First-principles data

formula & space group & system & functional & remark & result \\
\hline
α-cristobalite SiO2(101) with 4.9 single silanols per nm² & - & band of the bend of OH bonded to Hf and Si (one mode per cell) at the reacting site after the step O-H* + HfCp(NMe2)3 → O-Hf(NMe2)3* + CpH, 1.6 nm² cell & rev-vdW-DF2 & not checked against measurements; the product may have lower forms & IR intensity per cell with the field normal to the surface 49 km/mol \\
amorphous SiC:H with a hydrogen content of 42 at.% (simulation cell Si$_{40}$C$_{44}$H$_{60}$) & - & reaction Si-Si + HBr → Si-Br + H-Si of one molecule with one Si-Si bond, for cleavage of one typical 2.39 Å bond between the Si under attack (bound to 1 H, 2 C, 1 Si) and the departing Si (bound to 2 C, 2 Si, at 95°, 115° and 130° to that bond) & transition-state theory on r2SCAN+rVV10 & not checked against measurements; the glass is a bond-switching model; the highest of 2 saddles; no tunnelling or back reaction & lg A at 25 °C (prefactor A in s⁻¹, incl. ZPVE contribution) 13.8; lg k at 400 °C (rate constant k in s⁻¹, reactant molecule already beside the bond) -0.5; log10(r/s⁻¹) for the per-bond rate r at 400 °C and an equilibrium gas pressure of 1 bar -12.5; lg A at 400 °C (prefactor A in s⁻¹, incl. ZPVE contribution) 13.2; lg k at 900 °C (rate constant k in s⁻¹, reactant molecule already beside the bond) 5.2; log10(r/s⁻¹) for the per-bond rate r at 900 °C and an equilibrium gas pressure of 1 bar -4.7 \\
cubic ruthenium monosilicide & No. 221 & Zn substituting for Ru & optB86b-vdW on r2SCAN geometries & not checked against measurements & Zn impurity formation energy, referenced to bulk Zn and bulk Ru 3.19 eV \\
SiGe (space group F-43m) doped with 3.7×10²⁰ cm⁻³ Be occupying 1.56% of the Si sublattice & - & ordered alloy supercell, periodic charge-neutral doping, pristine r2SCAN lattice constants, SOC not included & r2SCAN & the same calculation in HSE06 missed its lab check & hole optical mass from rigid-band filling of the pure host to the same carrier concentration 0.317 m0; unscreened plasma energy E$_p$ for an equal density of holes in the frozen band structure of the undoped crystal 1.78 eV \\